Crystal, Symmetry, Method, Remark, B0 [GPa], expt.
glaserite-type Cs3NaMo2O8, -, GGA-PBEsol, -, 26, -
rhombohedral TlNO3, "R3m, #160", r²SCAN, doubtful: it relaxed to a cell whose proportions differ from the given one's by over 8%, 20, TlNO3 (Pnma): bulk modulus 23.5 GPa